Calculated properties

Formula, Symmetry, System, Functional, Remark, Result
a-InGaZnO4 terminated by OH at an areal density of 6.9 nm⁻², -, "band of the W-F stretch of F bonded to W (mixed with the bend of OH bonded to two Zn; the lower in wavenumber of 2 such; 2 modes per cell) at the reacting site after the step O-H* + WF6 → O-WF5* + HF, 1.2 nm² cell", r2SCAN+rVV10, "such values missed their lab check in r2SCAN+rVV10; one small patch, and a learned potential made the glass; the product may have lower forms", harmonic wavenumber (intensity-weighted mean) 631 cm-1; harmonic wavenumber with D in place of H 590 cm-1
bare Rh(111) surface, -, "band of the up-and-down vibration of H bonded to three Rh (one mode per cell) at the reacting site before the step Br* + H* → HBr (earlier: HBr dissociates at a bond to H), 1.0 nm² cell", rev-vdW-DF2, such values missed their lab check in r2SCAN+rVV10, harmonic wavenumber 1115 cm-1
aminated monoclinic HfO2(001) with 3.8 bridging NH2 and 3.8 bridging OH per square nanometre, -, "band of the bend of OH bonded to two Hf (the higher in wavenumber of 2 such; 3 modes per cell) at the reacting site before the step N-H* + HfCl4 → N-HfCl3* + HCl, 1.1 nm² cell", r2SCAN+rVV10, such values missed their lab check in r2SCAN+rVV10, harmonic wavenumber (intensity-weighted mean) 1212 cm-1; harmonic wavenumber with D in place of H 875 cm-1
bare W(110), -, "band of the symmetric W-O stretch of O bonded to C and two W (mixed with the Mo-C stretch of C bonded to Mo and O; 2 modes per cell) at the reacting site after the step Mo(CO)6 → Mo(CO)5* + CO*, 1.1 nm² cell", rev-vdW-DF2, such values missed their lab check in r2SCAN+rVV10; the product may have lower forms, harmonic wavenumber (intensity-weighted mean) 413 cm-1
CuAu-I ordered InGaAs2, P-4m2, "Be on Ga's site next to S on As's site, In and Ga in alternate (001) planes (the real alloy is mostly random), charge 0, Cs symmetry, local vibrational mode: the 3rd highest of 3", HSE06 at r2SCAN's lattice, -, "harmonic wavenumber (64-site cell, one k-point) 341 cm-1"
OH-terminated α-cristobalite SiO2(101) with 4.9 single Si-OH groups per nm², -, "band of the rock of CH3 bonded to C (mixed with the antisymmetric Hf-O stretch of O bonded to C and Hf; the 4th highest in wavenumber of 5 such; one mode per cell) at the reacting site after the step O-H* + Hf(OiPr)4 → O-Hf(OiPr)3* + iPrOH, 1.6 nm² cell", r2SCAN+rVV10, such values missed their lab check in r2SCAN+rVV10; the product may have lower forms, harmonic wavenumber 543 cm-1; harmonic wavenumber with D in place of H 477 cm-1
GaN, -, "sulfur atom occupying a nitrogen lattice site complexed with interstitial fluorine, charge 0, Cs symmetry, local vibrational mode: the 5th highest of 7, in a phonon gap", r²SCAN, "its lab check passed, but had no case like this", harmonic wavenumber 390 cm-1; harmonic wavenumber (³⁴S in place of ³²S at an S 2.35 Å from the defect's F) 387 cm-1
"hydroxylated α-Al2O3(0001), with 15.3 bridging OH per nm²", -, "band of the Mo-Cl stretch of Cl bonded to Mo (mixed with the skeletal bend at Mo bonded to three Cl and two O; the higher in wavenumber of 2 such; 2 modes per cell) at the reacting site after the step O-MoCl4* + H2O → O-MoCl3(OH)* + HCl (earlier: MoCl5 binds at O-H and loses Cl as HCl), 1.4 nm² cell", r2SCAN+rVV10, "such values missed their lab check in r2SCAN+rVV10; the product may have lower forms; less sure, as it couples to atoms that were held", harmonic wavenumber (intensity-weighted mean) 385 cm-1; harmonic wavenumber with D in place of H 381 cm-1